Calculations on SrTmTl5Pb in Immm, No. 71 with r²SCAN yield a volume of 28.1 Å³/atom.
Calculations on LiSrP in P-6m2, No. 187 with r2SCAN+rVV10 yield a net moment of 0.00 μB/atom.